Computed values

According to DFT (PBE), Co3Ni2Si10 [C2/m] (uniaxially strained by +3% along [010]) has a maximum first-shell bond length around nickel of 2.369 angstrom and an average strain perpendicular to the loading direction of -0.800 %.

According to WC, Na5LiS6 [Amm2] ((010) biaxial strain, ε = +1.6%) has a directionally averaged hole effective mass (harmonic mean) of 0.975 m_0, a strain energy Es of 2.166 meV per atom and an average in-plane stress (tensile positive) of 0.983 GPa.

According to DFT (PBE), SnSi3O8 [C2/m] has a shortest center-to-vertex distance in the Sn coordination polyhedron of 2.017 angstrom and a maximum first-shell bond length around tin of 2.066 angstrom.

According to DFT (PBEsol), Ni3Ag [Cmmm] has a ρ_calc of 9.848 g/cm³, an average distance from each atom to its closest neighbor of 2.563 angstrom, a cell parameter a of 5.134 angstrom, a b-axis length of 7.206 angstrom, a unit cell dimension c of 2.588 angstrom and a mean bond length between the Ni site and its 12 nearest neighbours of 2.568 angstrom.

At the DFT (PBEsol) level, TaHf2NbC4 [Pmmm] shows a volume of 12.3 Å3/atom.

According to DFT (PBE), Ge3Si [R3m] ((10-10) biaxial strain, ε = -1%) has a strain energy Es of 2.200 meV per atom and an average in-plane stress (tensile positive) of -1.562 GPa.

According to DFT (PBEsol), Pb5CdSe6 [C2/m] has a computed Eg^dir of 0.617 eV.

At the PET-OMat-S (machine-learned potential) level, TlAlSSe [P4/mmm] shows an elastic stiffness coefficient c44 of 15.89 GPa, a ν_VRH of 0.360, a polycrystalline longitudinal sound velocity of 3.399 km s⁻¹, a speed of sound (shear waves, polycrystal) of 1.590 km s⁻¹ and a Debye temperature ΘD from the average sound velocity of 186.3 K.